Formula	System	Theory	Remark	Result
SnO2(110) (rutile), hydroxylated, with 4.7 terminal OH/nm² and 4.7 bridging OH/nm²	Sn atom (in C2H8NOSn; bonded to O and N, and to 3 O of the surface) of the adsorbed product of the step (O)2Sn(NMe2)2* + H2O → (O)2Sn(NMe2)(OH)* + HNMe2 (earlier: Sn(NMe2)4 binds at O-H and loses NMe2 as HNMe2, then the grafted group loses NMe2 as HNMe2 to another O-H), at a coverage of 0.78/nm²	r²SCAN ΔSCF on r²SCAN+rVV10 geometries	not checked against measurements; one NMe2 had taken a further hydrogen beforehand, which the equation doesn't show; the product may have lower forms	Sn 3d5/2 binding energy shift with respect to the Sn atom bonded to 4 N in Sn(NMe2)4 vapour 1.05 eV; initial-state part of the Sn 3d5/2 shift (relative to Sn bonded to 4 N in gaseous Sn(NMe2)4) 1.74 eV; final-state (screening) part of the Sn 3d5/2 shift (relative to Sn bonded to 4 N in gaseous Sn(NMe2)4) -0.69 eV
hydroxylated (0001) slab of wurtzite ZnO (bridging OH: 5.6 nm⁻²)	Sn atom (in C3H9O3Sn; bonded to 3 O, and to 2 O of the surface) of the adsorbed product of the step O-H* + Sn(OMe)4 → O-Sn(OMe)3* + MeOH, at a coverage of 0.92/nm²	PBEsol ΔSCF on r²SCAN+rVV10 geometries	not checked against measurements; the slab has an unscreened polarization field; the product may have lower forms	core-level Sn 3d5/2 binding-energy shift (relative to Sn bonded to 4 O in gaseous Sn(OMe)4) -3.22 eV